DFT results

the gas-phase insertion RhH(CO)4 + GeH2 → Rh(GeH3)(CO)4 by ωB97X-D3(BJ) => d(Rh-H) for the reacting bond of reactant 1 1.58 Å, Mayer's bond order for the reacting rhodium-hydrogen bond in the first-listed reactant 0.78, Hirshfeld charge of Rh in the first reactant 0.16 e